First-principles data

Q: What does r²SCAN give for Hf0.5Zr0.5O2:Mg (Pca2₁, 3.12% cation-site substitution, 1.56% of O sites vacant for charge balance) (Zr16Hf15MgO63 SQS (one configuration), (111) film, in-plane strain +1% biaxial, single domain, long axis labelled 1, polarization axis labelled 3 with its sense taken from the fluorite parent) (remark: not checked against measurements)?
A: The second-order elastic constant C44 is 81 GPa, the second-order elastic constant C55 is 69 GPa and the second-order elastic constant C66 is 109 GPa.